Calculated properties

A neutral O-site vacancy (next to 2 Ta) in AlO6Pb2Ta (space group P4/mmm) (30-atom supercell) was studied in PBE, where its net spin moment of the cell equals 0.082 μB and its largest spin moment on one atom equals 0.006 μB.